First-principles data

* RhCl(PF3) adsorbed on Rh(111) precovered with 4.0 CO per nm², 1.01 nm² cell: rev-vdW-DF2 minimum Rh-Rh bond length between adsorbate and surface 2.46 Å, nearest surface Rh distance from adsorbate Cl 2.41 Å, nearest surface Rh distance from adsorbate P 2.25 Å, d(Rh–Cl) in the adsorbate 2.32 Å, d(Rh–P) in the adsorbate 2.37 Å, d<sub>max</sub>(F-P) within the adsorbate 1.61 Å